Computed values

Crystal & Space group & Functional & ω$_{LO}$,max [cm-1] \\
\hline
NiInGaO$_{4}$ & Imma & r²SCAN+U and HSE06 & 691 \\
cubic ZrV$_{2}$O$_{7}$ & Pa$\bar{3}$ & r²SCAN & 1027 \\
Y$_{2}$As$_{4}$O$_{9}$ & P$\bar{1}$ & r²SCAN & 857 \\
Ba$_{6}$Y$_{2}$PtRu$_{3}$O$_{18}$ & P3m1 & r²SCAN and HSE06 & 800 \\
Cs$_{2}$PdSb$_{2}$ & Cmcm & r²SCAN and r²SCAN+rVV10 & 228 \\
NaO2 & Pnnm & r²SCAN and HSE06 & 339 \\
SrCaLaSbO$_{6}$ & Pc & r²SCAN & 688 \\
BaGeAs2 & I-42d & r²SCAN and r²SCAN+rVV10 & 285 \\
TaAsO4 & P-1 & r²SCAN & 944 \\
Bi2O2Se & C2/c & r²SCAN and r²SCAN+rVV10 & 539 \\
C18H20CuN4O6 & P-1 & r²SCAN+rVV10 and HSE06 & 3211 \\
Mg$_{2}$ZnBN$_{3}$ & P6$_{3}$/mmc & r²SCAN & 1868 \\
NaBa$_{4}$B$_{3}$N$_{6}$ & Im$\bar{3}$m & r²SCAN & 1687 \\
RbF·H$_{2}$O & Pnma & r²SCAN & 3339 \\
Y$_{3}$O$_{3}$Se & R$\bar{3}$ & r²SCAN & 554 \\
Ca$_{5}$NbN$_{5}$ & Cm & r²SCAN & 821 \\
Ba$_{3}$(CO$_{3}$)Cl$_{4}$ & Pnma & r²SCAN & 1485 \\
CuZrF$_{6}$ & P$\bar{1}$ & r²SCAN and HSE06 & 659 \\
Y$_{2}$NiF$_{8}$ & C2/m & r²SCAN+U and HSE06 & 663 \\
Nb$_{2}$Ir$_{2}$InSb & I$\bar{4}$2d & r²SCAN & 245 \\
monoclinic GaTe & - & r²SCAN and r²SCAN+rVV10 & 277 \\
C6H12MnN8O2 & C2/c & r²SCAN+rVV10 and HSE06 & 3381 \\
Li2Si2O5 & Ccc2 & r²SCAN & 1265 \\
V$_{4}$O$_{7}$ & P$\bar{1}$ & PBEsol+U & 695 \\